DFT (LDA) gives Bi3Sb3Se4S2 in P3m1 (at 1.5 GPa) a near-Fermi-level density of states (DOS, window half-width ≈ 0.4 eV) of 0.157 states/eV per atom.
DFT-PBEsol gives zinc oxide (Zn₃O₄) in Fd3̄m (+2.4% (111) biaxial strain) a near-Fermi-level density of states (DOS, window half-width ≈ 0.4 eV) of 0.828 states/eV per atom, a strain energy E_s of 8.991 meV per atom and a mean in-plane normal stress in the tension-positive convention of 5.681 GPa.